Computed values

## IrF₆···CH₃C(O)OH reactant complex on the gas-phase protonolysis pathway to Ir(CH₃C(O)O)F₅ + HF, quartet state
ωB97X-D3(BJ) results
Ir–F distance (bond broken in the reaction): 2.01 Å
bond order (Mayer) of the Ir–F bond broken on going from reactants to products: 0.46
H–O distance (bond broken in the reaction): 1.15 Å
bond order (Mayer) of the H–O bond broken on going from reactants to products: 0.58
r(Ir–O) for the bond made in the reaction: 3.72 Å
Mayer bond order of the new Ir–O bond made by the reaction: 0.00

## product-side complex in the gas-phase protolytic ligand exchange Ir(OH)₂F₄ + H₂O → Ir(OH)₃F₃ + HF, quartet state
ωB97X-D3(BJ) results
Ir–F distance (bond broken in the reaction): 3.58 Å
bond order (Mayer) of the Ir–F bond broken on going from reactants to products: 0.03
H–O distance (bond broken in the reaction): 3.62 Å
bond order (Mayer) of the H–O bond broken on going from reactants to products: 0.00
r(Ir–O) for the bond made in the reaction: 1.87 Å
Mayer bond order of the new Ir–O bond made by the reaction: 1.15